Q: What does HSE06 give for monoclinic Pt2Zr2Te3Se5 (space group Pm) (-0.8% strain applied along the [010] axis)?
A: The density of states within about 0.4 eV of the Fermi energy is 0.103 states/eV per atom.

Task: estimate the r2SCAN result for monoclinic VNiO4 (space group P2/c) (-1.5% strain applied along the [010] axis).
Answer: density of states within about 0.4 eV of the Fermi energy 0.281 states/eV per atom, spin polarization P close to the Fermi level 80.76 %, largest single-site spin moment (m_max) 0.906 μB, energy difference ΔE with respect to the unstrained lattice 1.390 meV per atom and uniaxial stress (+ tensile, − compressive) -3.388 GPa